Simulation summary

harmonic transition-state theory on rev-vdW-DF2 run on scission of surface-bound CH₂CHC(O)CHCCHC into surface-bound CH₂CHCO and CHCCHC on Rh(111) (remark: this method missed its lab check on barriers) finished: log10 k_fwd (s⁻¹) at 200 °C = 2.9, log10 k_fwd (s⁻¹) at 300 °C = 4.7, log10 k_fwd (s⁻¹) at 400 °C = 6.0, log10 of the reverse reaction rate per site in s⁻¹ at unit coverages and 300 °C = 5.4